According to HSE06 on r2SCAN geometries, an In atom (bonded to 6 O; 2.65 Å from the defect) at two interstitial H from a split H2 (charge 0; as one H on metal and a hydroxyl; the metals nearest to either H are In at 1.9 Å, In at 2.0 Å, In at 2.5 Å, In at 2.6 Å and In at 2.7 Å) in a-InGaZnO (In:Ga:Zn = 10:1:1) (remark: such values missed their lab check, which had only other elements; a learned potential made the glass) has a ¹¹⁵In NQCC (C_Q) of -219 MHz.

At the HSE06 on r2SCAN+rVV10 geometries level, monoclinic P21/c HfO<sub>2</sub> co-doped with Sr (3.12%) and Ta (6.25%) on the cation sublattice (σ = 0, single SQS configuration, Hf<sub>29</sub>Ta<sub>2</sub>SrO<sub>64</sub>) (remark: not checked against measurements) shows a computed electronic band gap (counting any defect levels) of 5.28 eV.

At the r²SCAN level, a Ga atom (neighbours O at 1.82, 1.86 and 1.86 Å; H at 1.61 Å; nearest metal Ga at 3.02 Å; 1.61 Å from the defect) at an O vacancy holding one H (charge -1; as H on metal; the missing O was bonded to 3 Ga; nearest metals Ga at 1.9 Å, Ga at 2.1 Å, Ga at 2.4 Å, Ga at 2.7 Å and Ga at 3.4 Å) in In-Ga-O in the amorphous phase (In:Ga at. ratio 1:2) (remark: such values missed their lab check; a learned potential made the glass; it may ionize in a larger cell; metals trap two of the electrons, and in HSE06 such forms are almost never as stable as charge +1) shows a ⁷¹Ga C_Q of 12.3 MHz and an EFG asymmetry parameter η of 0.79.

According to LC-ωPBE-D3(BJ)/SMD//B3LYP-D4, the rupture of the Ti–O linkage of TiF<sub>3</sub>–OSi(OH)<sub>3</sub> (a molecular model of titanium silicate) on reaction with HF in water (plus 3 explicit H2O, etchant conc. 1 M, route beginning with attachment of the incoming group to the metal) (remark: this method missed its lab check; the change with temperature is unreliable; the metal has fewer neighbors than in many solids, so may react far more easily than its film; the metal may hold too few waters; ωB97M-V's barriers on metals are below measured ones; forms with a further bridge, which can be much lower, were left out) has a log10 of the Eyring rate constant per bond (s⁻¹) at 80 °C and 1 M etchant of 7.2.

According to PBEsol on rescaled r2SCAN geometries, He trapped at a vacancy of Al in NiAl (Pm-3m) (He next to 7 Al and 7 Ni, one Ni atom moved from its own site to a site of Al) (remark: not checked against measurements; the lone vacancy reconstructs, with one Ni atom moved from its own site to a site of Al) has an interstitial He–vacancy binding energy without zero-point correction (positive = attractive) of 2.90 eV and a zero-point-corrected vacancy binding energy E<sub>bind</sub> of interstitial He (ZPE from r2SCAN, positive when binding is favorable) of 2.89 eV.

According to HSE06 on r2SCAN geometries, an In atom (bonded to 5 O at 2.07 to 2.28 Å) in a-InGaZnO (In:Ga:Zn = 1:1:4) (defect-free quenched configuration #6) (remark: such values missed their lab check, which had only other elements; a learned potential made the glass) has a ¹¹⁵In NQCC (C_Q) of -292 MHz.

According to HSE06 on r2SCAN geometries, an O atom (bonded to 3 Ga; 2.84 Å from the defect) at an O vacancy (charge 0; the missing O was bonded to 3 Ga; nearest metals Ga at 1.7 Å, Ga at 1.7 Å, Ga at 2.1 Å, Ga at 3.1 Å and Ga at 3.2 Å) in amorphous Ga2O3 (remark: such values missed their lab check; a learned potential made the glass) has a C_Q(¹⁷O) of 6.47 MHz.

According to r2SCAN with a full core hole, an O atom (neighbours Ga at 1.80 Å (which has 4 O), In at 2.17 Å (5 O), In at 2.29 Å (5 O)) in amorphous InGaZnO4 of low density (4.75 g/cm³) (defect-free, quenched sample 6, 1 eV broadening, energy scale calibrated to ZnO's measured peak) (remark: such values missed their lab check; a learned potential made the glass) has an E<sub>onset</sub> (O K-edge, σ = 0.25 Mb) of 531.15 eV, an E<sub>centroid</sub> (O K-edge XAS, 528–548 eV) of 538.39 eV, an O K-edge XANES peak energy (peak 1 of 3) of 532.7 eV, an energy of the 2nd of 3 peaks in the O K-edge XANES of 538.7 eV and an oxygen K-edge NEXAFS peak position (3rd peak out of 3) of 543.8 eV.